Simulation summary

Within HISS, Dy₃Zn₃Si₂Ge (space group P6̄2m) is found to have an average DOS within approximately ±0.2 eV of the Fermi level of 0.481 states/eV per atom, a spin polarisation of the electronic states near the Fermi level of 33.97 % and a largest on-site spin moment of 5.106 Bohr magnetons.
Ta₃Co₅ (space group Cmmm) was studied in r2SCAN, where its V/N equals 12.9 Å3/atom.
Within BLYP, La₂MnZnAs₂S₂ (space group P4̄m2) is found to have a net magnetic moment μ of 0.00 μ_B/atom.
Within PET-OMAD-S (machine-learned potential), ordered ZnSi₀.₂₅Ge₀.₇₅O₃ (space group Cm) (ε_biax = +1% in the (010) plane) is found to have a ΔE vs. the undeformed cell of 0.711 meV/atom and a mean in-plane stress (negative in compression) of 0.834 GPa.
Within rev-vdW-DF2, Sr2N (space group R-3m) (on the lattice of Ca2N) is found to have an average DOS within approximately ±0.2 eV of the Fermi level of 0.359 states/eV per atom and an avg. Fermi velocity v_F of 4.243 10⁵ m/s.
Within PBEsol, In₂Pb₅ (space group R3̄m) is found to have a V/N of 28.9 Å3/atom.
Within HSE06, GaB4As3PSb (space group P1) (at 3 GPa) is found to have a V/N of 15.1 Å3/atom.
Within rVV10, C₅H₈N₄O₄ (space group Cc) (at p = 6 GPa) (remark: without LO-TO splitting) is found to have an ω_max(Γ) of 3446 1/cm.